Compound & Case & Theory & Remark & ΔZPE (separated reactants → separated products) [eV] \\
\hline
hydroxylated m-HfO2(-111) (2.3 terminal OH nm⁻², 2.3 bridging OH nm⁻²) & reaction O-BCl2* + H2O → O-BCl(OH)* + HCl (co-reactant's ligand exchange; following O-H* + BCl3 → O-BCl2* + HCl; the grafted B is bonded to two O of the surface), 1.31 nm² cell & r2SCAN+rVV10 & other bonds change too; the reference surface relaxed to a lower form & -0.01 \\